At the DFT-r2SCAN level, rhombohedral calcium nitride fluoride (R-3m) shows a volume of 15.3 Å³/atom.